DFT results

compound	space group	case	method	remark	result
aluminum indium gallium oxide Al2InGaO6	P-3m1	on the lattice of Sc2InGaO6	DFT (PBEsol)	-	hole mass (harmonic mean over directions) 1.418 m_e
AlBNAs	P-6m2	+0.5% biaxial strain in the (0001) plane	SCAN	doubtful	hole mass (harmonic mean over directions) 0.967 m_e
ordered GaSe0.75S0.25	P3m1	+1% biaxial strain in the (0001) plane	optB86b-vdW	-	hole mass (harmonic mean over directions) 0.211 m_e
ZnSiN2	R3m	-	DFT (PBEsol)	-	hole mass (harmonic mean over directions) 0.567 m_e
barium strontium titanium oxide Ba2SrTi3O9	P4mm	+2.4% biaxial strain in the (001) plane, other dimensions held	DFT (PBEsol)	-	hole mass (harmonic mean over directions) 1.176 m_e; mean in-plane stress, positive in tension 8.796 GPa
cadmium vanadium oxide Cd2V2O7	Fd-3m	on the lattice of Cd2Ta2O7	TPSS	doubtful	hole mass (harmonic mean over directions) 0.951 m_e
beta-quartz GeO2	-	-	r2SCAN+rVV10	doubtful	hole mass (harmonic mean over directions) 3.460 m_e
calcium tin lead chloride CaSnPbCl6	P312	-1.2% biaxial strain in the (0001) plane	DFT (PBE)	-	hole mass (harmonic mean over directions) 0.896 m_e
Zn3CdSnSiO8	R3m	-	DFT (PBE)	doubtful	hole mass (harmonic mean over directions) 2.138 m_e
hafnium zirconium molybdenum oxide HfZrMo2O8	P2/m	-	DFT (PBEsol)	doubtful	hole mass (harmonic mean over directions) 1.275 m_e
GeMgO2	P21/m	on the lattice of SnMgO2	PBE+D3(BJ)	-	hole mass (harmonic mean over directions) 1.019 m_e
Ca2NF	P-3m1	-	DFT (PBEsol)	doubtful	hole mass (harmonic mean over directions) 5.396 m_e